Calculated properties

amorphous InGaZnO4 (cooled at 3 K/ps), O atom (neighbours Ga at 1.82 Å (which has 3 O), In at 2.13 Å (5 O), In at 2.19 Å (6 O); 2.79 Å from the defect) at an O vacancy (charge +1; the missing O was bonded to 1 In and 2 Ga; nearest metals Ga at 1.8 Å, Ga at 2.0 Å, In at 2.5 Å, In at 3.2 Å and Ga at 3.7 Å) by HSE06 on r²SCAN geometries (remark: not checked against measurements; a learned potential made the glass; this form is never the stable one in HSE06) => isotropic ¹⁷O hyperfine coupling -22.8 MHz, principal ¹⁷O hyperfine value (smallest in size) -6.1 MHz, principal ¹⁷O hyperfine value (middle in size) -6.7 MHz, principal ¹⁷O hyperfine value (largest in size) -55.6 MHz
amorphous In-Ga-Zn oxide (In:Ga:Zn = 1:3:6), O atom (neighbours Ga at 1.81 Å (which has 3 O), Ga at 1.86 Å (5 O), Zn at 2.00 Å (4 O); 3.15 Å from the defect) at an O vacancy (charge +1; the missing O was bonded to 2 Ga and 1 Zn; nearest metals Ga at 1.6 Å, Ga at 1.8 Å, Zn at 2.5 Å, Ga at 3.4 Å and Zn at 3.5 Å) by LAK on r²SCAN geometries (remark: not checked against measurements; a learned potential made the glass; this form is never the stable one in HSE06) => isotropic ¹⁷O hyperfine coupling -20.0 MHz, principal ¹⁷O hyperfine value (smallest in size) -7.9 MHz, principal ¹⁷O hyperfine value (middle in size) -8.4 MHz, principal ¹⁷O hyperfine value (largest in size) -43.9 MHz
a-InGaO (In:Ga = 1:5), O atom (neighbours Ga at 1.89 Å (which has 3 O), Ga at 2.03 Å (5 O), In at 2.29 Å (6 O); 2.49 Å from the defect) at an O vacancy (charge +1; the missing O was bonded to 3 Ga; nearest metals Ga at 1.6 Å, Ga at 1.8 Å, Ga at 2.1 Å, Ga at 3.2 Å and Ga at 3.9 Å) by LAK on r²SCAN geometries (remark: not checked against measurements; a learned potential made the glass; this form is never the stable one in HSE06) => isotropic ¹⁷O hyperfine coupling -52.4 MHz, principal ¹⁷O hyperfine value (smallest in size) -37.4 MHz, principal ¹⁷O hyperfine value (middle in size) -38.4 MHz, principal ¹⁷O hyperfine value (largest in size) -81.5 MHz
a-GaZnO (Ga:Zn = 5:1), O atom (neighbours Ga at 1.90 Å (which has 3 O), Ga at 1.91 Å (4 O), Ga at 1.92 Å (4 O); 3.18 Å from the defect) at an O vacancy holding one H (charge 0; as H on metal; the missing O was bonded to 3 Ga; nearest metals Ga at 1.7 Å, Ga at 1.8 Å, Ga at 2.4 Å, Ga at 3.4 Å and Ga at 3.7 Å) by LAK on r²SCAN geometries (remark: not checked against measurements; a learned potential made the glass; this form is never the stable one in HSE06) => isotropic ¹⁷O hyperfine coupling -50.9 MHz, principal ¹⁷O hyperfine value (smallest in size) -40.6 MHz, principal ¹⁷O hyperfine value (middle in size) -41.0 MHz, principal ¹⁷O hyperfine value (largest in size) -71.1 MHz
amorphous In-Ga oxide (In:Ga = 1:1), O atom (neighbours Ga at 2.10 Å (which has 4 O), In at 2.13 Å (6 O), In at 2.28 Å (5 O), In at 2.29 Å (7 O); 3.08 Å from the defect) at an O vacancy (charge +1; the missing O was bonded to 1 In and 2 Ga; nearest metals Ga at 1.7 Å, Ga at 1.7 Å, In at 2.6 Å, In at 3.6 Å and In at 3.9 Å) by r2SCAN (remark: not checked against measurements; a learned potential made the glass; this form is never the stable one in HSE06) => isotropic ¹⁷O hyperfine coupling -40.6 MHz, principal ¹⁷O hyperfine value (smallest in size) -30.3 MHz, principal ¹⁷O hyperfine value (middle in size) -30.4 MHz, principal ¹⁷O hyperfine value (largest in size) -60.9 MHz
amorphous oxide with a metal composition of In:Ga:Zn = 3:1:1, O atom (neighbours Ga at 1.85 Å (which has 5 O), Zn at 2.06 Å (5 O), In at 2.11 Å (4 O), In at 2.20 Å (6 O); 3.52 Å from the defect) at an O vacancy holding one H (charge 0; as H on metal; the missing O was bonded to 3 In; nearest metals In at 2.0 Å, In at 2.1 Å, In at 2.1 Å, Ga at 3.5 Å and In at 3.8 Å) by r2SCAN (remark: not checked against measurements; a learned potential made the glass; it may ionize in a larger cell; this form is never the stable one in HSE06) => isotropic ¹⁷O hyperfine coupling -99.0 MHz, principal ¹⁷O hyperfine value (smallest in size) -84.0 MHz, principal ¹⁷O hyperfine value (middle in size) -84.0 MHz, principal ¹⁷O hyperfine value (largest in size) -129 MHz
amorphous oxide with a metal composition of In:Ga:Zn = 1:1:2, O atom (neighbours Zn at 1.96 Å (which has 4 O), Zn at 1.97 Å (4 O), Zn at 2.00 Å (5 O), Zn at 2.03 Å (5 O); 2.54 Å from the defect) at interstitial H (charge 0; as H on metal; nearest metals Zn at 1.8 Å, Zn at 2.4 Å, Zn at 2.4 Å, Zn at 2.7 Å and Zn at 3.1 Å) by LAK on r²SCAN geometries (remark: a learned potential made the glass; this form is never the stable one in HSE06) => isotropic ¹⁷O hyperfine coupling -33.0 MHz, principal ¹⁷O hyperfine value (smallest in size) -19.5 MHz, principal ¹⁷O hyperfine value (middle in size) -19.8 MHz, principal ¹⁷O hyperfine value (largest in size) -59.8 MHz
a-GaZnO (Ga:Zn = 1:1), O atom (neighbours Ga at 1.84 Å (which has 4 O), Zn at 2.05 Å (4 O), Ga at 2.06 Å (5 O), Ga at 2.29 Å (5 O); 2.44 Å from the defect) at interstitial H (charge 0; as H on metal; nearest metals Zn at 1.8 Å, Ga at 2.6 Å, Ga at 2.7 Å, Ga at 2.8 Å and Ga at 2.9 Å) by r2SCAN (remark: a learned potential made the glass; this form is never the stable one in HSE06) => isotropic ¹⁷O hyperfine coupling -36.9 MHz, principal ¹⁷O hyperfine value (smallest in size) -16.4 MHz, principal ¹⁷O hyperfine value (middle in size) -16.5 MHz, principal ¹⁷O hyperfine value (largest in size) -77.8 MHz
amorphous oxide with a metal composition of In:Ga:Zn = 5:1:3, O atom (neighbours In at 2.12 Å (which has 5 O), In at 2.13 Å (5 O), In at 2.17 Å (5 O); 2.41 Å from the defect) at an O vacancy (charge +1; the missing O was bonded to 3 In and 1 Zn; nearest metals Zn at 1.9 Å, In at 2.1 Å, In at 2.2 Å, In at 2.8 Å and Zn at 3.0 Å) by LAK on r²SCAN geometries (remark: not checked against measurements; a learned potential made the glass; it may ionize in a larger cell; this form is never the stable one in HSE06) => isotropic ¹⁷O hyperfine coupling -63.2 MHz, principal ¹⁷O hyperfine value (smallest in size) -56.6 MHz, principal ¹⁷O hyperfine value (middle in size) -56.6 MHz, principal ¹⁷O hyperfine value (largest in size) -76.4 MHz
amorphous In-Ga-Zn oxide (In:Ga:Zn = 2:3:1), O atom (neighbours Ga at 1.87 Å (which has 4 O), In at 2.09 Å (4 O), In at 2.14 Å (5 O); 2.57 Å from the defect) at an O vacancy holding one H (charge 0; as H on metal; the missing O was bonded to 2 In, 1 Ga and 1 Zn; nearest metals In at 1.9 Å, In at 2.0 Å, In at 2.6 Å, In at 2.8 Å and Ga at 3.4 Å) by r2SCAN (remark: not checked against measurements; a learned potential made the glass; this form is never the stable one in HSE06) => isotropic ¹⁷O hyperfine coupling -63.1 MHz, principal ¹⁷O hyperfine value (smallest in size) -48.9 MHz, principal ¹⁷O hyperfine value (middle in size) -49.1 MHz, principal ¹⁷O hyperfine value (largest in size) -91.4 MHz
Ga2O3 in the amorphous state, O atom (neighbours Ga at 1.86 Å (which has 4 O), Ga at 1.87 Å (3 O), Ga at 1.95 Å (5 O); 2.95 Å from the defect) at an O vacancy (charge +1; the missing O was bonded to 3 Ga; nearest metals Ga at 1.7 Å, Ga at 2.5 Å, Ga at 2.6 Å, Ga at 3.6 Å and Ga at 3.6 Å) by LAK on r²SCAN geometries (remark: not checked against measurements; a learned potential made the glass; this form is never the stable one in HSE06) => isotropic ¹⁷O hyperfine coupling -75.6 MHz, principal ¹⁷O hyperfine value (smallest in size) -66.6 MHz, principal ¹⁷O hyperfine value (middle in size) -67.0 MHz, principal ¹⁷O hyperfine value (largest in size) -93.1 MHz
amorphous In-Zn oxide (In:Zn = 1:2), O atom (neighbours Zn at 2.00 Å (which has 4 O), Zn at 2.03 Å (5 O), Zn at 2.04 Å (4 O), In at 2.19 Å (5 O); 2.38 Å from the defect) with the most spin in its sphere at interstitial H (charge 0; as H on metal; nearest metals Zn at 1.7 Å, Zn at 1.8 Å, Zn at 2.5 Å, Zn at 3.1 Å and In at 3.3 Å) by r2SCAN (remark: a learned potential made the glass; the structure isn't a minimum in HSE06; this form is never the stable one in HSE06) => isotropic ¹⁷O hyperfine coupling -30.0 MHz, principal ¹⁷O hyperfine value (smallest in size) -1.0 MHz, principal ¹⁷O hyperfine value (middle in size) -1.0 MHz, principal ¹⁷O hyperfine value (largest in size) -87.0 MHz